First-principles data

Task: estimate the DFT (PBEsol) result for ordered Au$_5$Sb$_{0.5}$As$_{0.5}$ (R32) (remark: doubtful: the cell and its end members may not have kept one structure).
Answer: mixing energy relative to Au$_5$Sb and Au$_5$As in the R32 structure 0.466 meV/atom